Formula  Symmetry  Method  Result
HfZrPt  No. 62  r2SCAN meta-GGA  mean Bader basin volume (Hf) 15.0 Å³; mean Bader basin volume (Zr) 16.0 Å³; mean Bader basin volume (Pt) 30.8 Å³
Sc12MgIn3  P4/mmm  r2SCAN meta-GGA  mean Bader basin volume (Sc) 18.5 Å³; mean Bader basin volume (Mg) 26.4 Å³; mean Bader basin volume (In) 40.6 Å³
Ba2PdCu  No. 160  r²SCAN+rVV10  mean Bader basin volume (Ba) 46.7 Å³; mean Bader basin volume (Pd) 29.3 Å³; mean Bader basin volume (Cu) 21.9 Å³
AgNbO3  No. 161  r2SCAN meta-GGA  mean Bader basin volume (Ag) 16.6 Å³; mean Bader basin volume (Nb) 9.0 Å³; mean Bader basin volume (O) 11.9 Å³
Ba2Al7Si  No. 115  r2SCAN meta-GGA  mean Bader basin volume (Ba) 26.5 Å³; mean Bader basin volume (Al) 21.6 Å³; mean Bader basin volume (Si) 29.3 Å³
Ti3O  P-31c  r2SCAN meta-GGA  mean Bader basin volume (Ti) 14.7 Å³; mean Bader basin volume (O) 10.0 Å³
RbNa2GaP2  No. 72  r²SCAN+rVV10  mean Bader basin volume (Rb) 30.1 Å³; mean Bader basin volume (Na) 11.0 Å³; mean Bader basin volume (Ga) 15.5 Å³; mean Bader basin volume (P) 43.0 Å³
Ba4Nb4O11  No. 65  r2SCAN meta-GGA  mean Bader basin volume (Ba) 21.9 Å³; mean Bader basin volume (Nb) 12.4 Å³; mean Bader basin volume (O) 12.6 Å³
Mn2FeAl  No. 44  r2SCAN meta-GGA  mean Bader basin volume (Mn) 13.6 Å³; mean Bader basin volume (Fe) 14.8 Å³; mean Bader basin volume (Al) 9.7 Å³
C7H10O6  P21  r²SCAN+rVV10  mean Bader basin volume (C) 6.6 Å³; mean Bader basin volume (H) 5.0 Å³; mean Bader basin volume (O) 15.2 Å³
Rb2TlPuCl6  No. 14  r²SCAN+U  mean Bader basin volume (Rb) 29.7 Å³; mean Bader basin volume (Tl) 32.7 Å³; mean Bader basin volume (Pu) 20.4 Å³; mean Bader basin volume (Cl) 37.0 Å³
Ni7Ir3  C2/m  r2SCAN meta-GGA  mean Bader basin volume (Ni) 10.1 Å³; mean Bader basin volume (Ir) 15.9 Å³
RbHgFe2Br8  No. 2  r²SCAN+U+rVV10  mean Bader basin volume (Rb) 29.1 Å³; mean Bader basin volume (Hg) 22.3 Å³; mean Bader basin volume (Fe) 13.6 Å³; mean Bader basin volume (Br) 38.4 Å³
TiCoSi  No. 62  r2SCAN meta-GGA  mean Bader basin volume (Ti) 9.8 Å³; mean Bader basin volume (Co) 13.6 Å³; mean Bader basin volume (Si) 15.2 Å³
Nb5Ru6Ga  C2/m  r2SCAN meta-GGA  mean Bader basin volume (Nb) 13.0 Å³; mean Bader basin volume (Ru) 17.9 Å³; mean Bader basin volume (Ga) 12.1 Å³
Cu3Pt3S8  No. 166  r2SCAN meta-GGA  mean Bader basin volume (Cu) 13.3 Å³; mean Bader basin volume (Pt) 15.7 Å³; mean Bader basin volume (S) 20.7 Å³
La5RhZn2  No. 55  r2SCAN meta-GGA  mean Bader basin volume (La) 27.6 Å³; mean Bader basin volume (Rh) 33.2 Å³; mean Bader basin volume (Zn) 32.2 Å³
Cs2PtC2  No. 164  r2SCAN meta-GGA  mean Bader basin volume (Cs) 39.0 Å³; mean Bader basin volume (Pt) 34.2 Å³; mean Bader basin volume (C) 16.2 Å³
HfZrRhPd  No. 216  r2SCAN meta-GGA  mean Bader basin volume (Hf) 14.1 Å³; mean Bader basin volume (Zr) 13.7 Å³; mean Bader basin volume (Rh) 22.7 Å³; mean Bader basin volume (Pd) 21.0 Å³
MgCo3P8O24  No. 5  r²SCAN+U  mean Bader basin volume (Mg) 4.7 Å³; mean Bader basin volume (Co) 9.1 Å³; mean Bader basin volume (P) 2.8 Å³; mean Bader basin volume (O) 15.5 Å³
Y8Si3Te3Se  No. 166  r²SCAN+rVV10  mean Bader basin volume (Y) 19.3 Å³; mean Bader basin volume (Si) 36.1 Å³; mean Bader basin volume (Te) 41.1 Å³; mean Bader basin volume (Se) 32.7 Å³
V5Mo2Rh  No. 139  r2SCAN meta-GGA  mean Bader basin volume (V) 11.1 Å³; mean Bader basin volume (Mo) 17.7 Å³; mean Bader basin volume (Rh) 19.4 Å³
La2Pd6Al  No. 166  r2SCAN meta-GGA  mean Bader basin volume (La) 20.2 Å³; mean Bader basin volume (Pd) 20.7 Å³; mean Bader basin volume (Al) 7.0 Å³
CmTa2O7  No. 12  r2SCAN meta-GGA  mean Bader basin volume (Cm) 15.3 Å³; mean Bader basin volume (Ta) 9.0 Å³; mean Bader basin volume (O) 12.7 Å³